Computed values

crystal, space group, system, functional, remark, result
gas-phase dissociative ionization e⁻ + Ni(MeCp)H → Ni(MeCp) + H⁺ + 2 e⁻, -, -, r2SCAN-D4//ωB97X-D3(BJ), not checked against measurements, thermochemical reaction threshold ΔE(0 K) 16.81 eV
clean (0001) surface of cobalt, -, "etch step CH3F(g) → CH3 (on 3 Co) + F (on 3 Co) (CH3F breaking its C-F bond), periodic surface cell, 0.84 nm² in area", transition-state theory on RPBE//r2SCAN+rVV10, not checked against measurements, "log10 of the rate per vacant site in s⁻¹ for barrier crossing from the gas phase, 1 Torr and 25 °C -18.2; log10 of the rate per vacant site in s⁻¹ for barrier crossing from the gas phase, 1 Torr and 250 °C -8.7; log10 of the rate per vacant site in s⁻¹ for barrier crossing from the gas phase, 1 Torr and 600 °C -3.3"
bare Cu(111) substrate, -, "ordered monolayer of the phosphonic acid C12H24F3O3P (R-PO(OH)2 → RPO3H* + ½ H2, R = 12,12,12-trifluorododecyl), 1-molecule cell, 3.64 molecules/nm²", rev-vdW-DF2, not checked against measurements, "energy change per molecule on reaction of the gas with the uncoated surface (negative if energy is released) -2.25 eV; areal reaction energy ΔE/A (uncoated surface and gas as reference, ΔE < 0 favorable) -8.2 eV/nm²; substrate workfunction (WF) before SAM deposition 5.07 eV"
O vacancy near the interface of orthorhombic Hf0.5Zr0.5O2(100) on amorphous SiO2, -, "interface 2, 1.8 Å deep in orthorhombic Hf0.5Zr0.5O2, 1 bonds to Hf and 2 to Zr", HSE06 hybrid DFT, one site in one model; this method missed its lab check, "defect charge transition energy (+1/0) above the valence band edge of orthorhombic Hf0.5Zr0.5O2 4.03 eV; transition level below conduction band of orthorhombic Hf0.5Zr0.5O2 (+1/0) 1.54 eV; E_t − E_v (+1/0), a-SiO2 4.46 eV; conduction band minimum of amorphous SiO2 minus the (+1/0) charge transition level 3.02 eV; defect charge transition energy (0/-2) above the valence band edge of orthorhombic Hf0.5Zr0.5O2 4.96 eV; transition level below conduction band of orthorhombic Hf0.5Zr0.5O2 (0/-2) 0.60 eV"
c-BN, -, "C at the N position (CN), charge 0, spin 1/2, about C3v symmetry, nucleus: B with 3 N at 1.53 to 1.54 Å and 1 C at 1.74 Å, 1.74 Å from the atom with the most spin", r2SCAN on HSE06 geometries, -, nuclear quadrupole coupling constant of ¹¹B 1.01 MHz; spin density integrated over the atom's Voronoi cell 0.140 electrons
Pt(111) with 3.7×10¹⁴ F/cm² on its terrace, -, "etch step *PtF + *F → PtF2(g) (the Pt is an adatom, and takes F from the terrace), periodic surface cell, 1.07 nm² in area", r2SCAN+rVV10, not checked against measurements; a higher saddle may lie on the way; its electronic state is in doubt; the product is barely a minimum, backward barrier from the adsorbed product state 0.01 eV
the gas-phase dissociative electron attachment e⁻ + PhCN → Ph⁻ + CN, -, parent molecule: benzonitrile, r2SCAN-D4//ωB97X-D3(BJ), not checked against measurements, thermochemical reaction threshold ΔE(0 K) 4.74 eV
cubic Ta, Im-3m, "C atoms randomly occupying interstitial sites, 12.0 for every 100 atomic sites of the perfect crystal", DFT (PBEsol), -, typical C–C nearest-neighbor distance 3.72 Å; typical separation of C from its nearest Ta neighbour 2.04 Å; typical Ta–Ta nearest-neighbor distance 2.76 Å
the reaction TiCpNCl* → TiCpCl* + N* on N/Ti-terminated TiN(100), -, -, optB88-vdW//rev-vdW-DF2, this method puts whole depositions too far uphill, reaction energy with each species adsorbed separately 2.46 eV
adsorbate-free Si(100) with buckled Si-Si dimers in a p(2×2) arrangement, -, "C atom (bonded to 3 H and Al) of intact adsorbed AlMeCl2, adsorbate coverage of 0.85 per nm²", r2SCAN ΔSCF on r2SCAN+rVV10 geometries, "not checked against measurements; at best metastable, as a reacted form is lower", core-level C 1s binding-energy shift (relative to C bonded to 3 H and Al in gaseous AlMeCl2) -1.29 eV; initial-state part of the C 1s shift (relative to C bonded to 3 H and Al in gaseous AlMeCl2) 0.21 eV; final-state (screening) part of the C 1s shift (relative to C bonded to 3 H and Al in gaseous AlMeCl2) -1.50 eV
isolated neutral Nb–I atom pair, -, "zero of energy at infinitely separated atoms, lowest electronic state obtained", scalar-relativistic ωB97M-V, not checked against measurements, V(r = 0.35 Å) 8440.9 eV; V(r = 0.4 Å) 5795.5 eV; V(r = 0.45 Å) 4164.0 eV; V(r = 0.5 Å) 3099.7 eV; V(r = 0.6 Å) 1789.3 eV; V(r = 0.7 Å) 1041.4 eV
gas-phase dissociative ionization e⁻ + CoCp(CNMe) → Co(CNMe)⁺ + Cp + 2 e⁻, -, CNMe: methyl isocyanide, PBE0-D3(BJ)//ωB97X-D3(BJ), not checked against measurements, thermochemical reaction threshold ΔE(0 K) 9.43 eV
OH⁻-mediated Si–Ge bond scission in the SiGe model cluster SiH2(OH)-Ge(GeH3)3 in water, -, "microsolvated by 3 extra waters, 1 mol/L etchant, associative route", r2SCAN-D4/SMD//B3LYP-D4, this method missed its lab check, free energy of the product complex with respect to the isolated reactants at 25 °C -76.5 kJ mol⁻¹
gas-phase reaction BH2(CF3) → BH2 + CF3, -, -, ωB97M-V//PBE0-D3(BJ), not checked against measurements, BDE at 298 K 440.6 kJ mol⁻¹; Gibbs free energy change of the reaction at 298 K and 1 bar 395 kJ mol⁻¹; Gibbs free energy change of the reaction at 500 K and 1 bar 364 kJ mol⁻¹; Gibbs free energy change of the reaction at 700 K and 1 bar 333 kJ mol⁻¹
"Si0.5Ge0.5(100)-(2×1), with one Cl on each dimer atom", -, "etch step Cl2(g) → Cl (on the site's neighbour Ge and the site's own Ge) + Cl (on the site's own Ge), with the surface's Ge-Ge parted (the first reaction of Cl2 near the Ge-Si back bond of (*Ge)(*Si)GeCl2; once the site has reacted with 1 Cl2), at a site with one Ge that starts bonded to Cl at 2.18, Cl at 2.27, Si at 2.44 and Ge at 2.52 Å, 1.22 nm² cell", r2SCAN+rVV10, not checked against measurements; includes the strain of a crowded layer; one random arrangement of the alloy, reactant adsorption energy (negative if bound) -0.22 eV; E_rxn (product minus isolated reactants) -1.93 eV
Si-Cl cleavage by HF2⁻(aq) in SiCl2(OH)-Cl, -, "microsolvated by 3 extra waters, 1 mol/L etchant, associative route", DLPNO-CCSD(T)/CBS//B3LYP-D4 plus ωB97M-V/SMD solvation, this method missed its lab check, Gibbs free energy barrier at 25 °C (largest rise from the reactants or any preceding minimum) 36.4 kJ mol⁻¹; log10 of the per-bond transition state theory rate in s⁻¹ at 25 °C in 1 M etchant 6.4